GGA-PBEsol gives Cu4PtCo [R-3m, rhombohedral] a density of electronic states g(E) within roughly 0.2 eV on either side of the Fermi level of 1.111 states/eV per atom, an electron spin polarization in an energy window around EF of -58.93 % and a maximum local spin moment of 1.517 Bohr magnetons. LDA gives Ru2Ge [P63/mmc] (at 4.5 GPa) a density of electronic states g(E) within roughly 0.2 eV on either side of the Fermi level of 1.542 states/eV per atom, an electron spin polarization in an energy window around EF of -14.32 % and a maximum local spin moment of 0.289 Bohr magnetons. GGA-PBEsol gives TiHfN [Cmmm, orthorhombic] (-0.5% axial strain in the [100] direction) a density of electronic states g(E) within roughly 0.2 eV on either side of the Fermi level of 0.452 states/eV per atom, a strain energy of 0.393 meV/atom and a σ (uniaxial, tension positive) of -1.770 GPa. WC gives CoRh [P-6m2, hexagonal] a density of electronic states g(E) within roughly 0.2 eV on either side of the Fermi level of 1.059 states/eV per atom, a ⟨vF⟩ of 3.669 10⁵ m/s, an electron spin polarization in an energy window around EF of -24.64 % and a maximum local spin moment of 2.014 Bohr magnetons.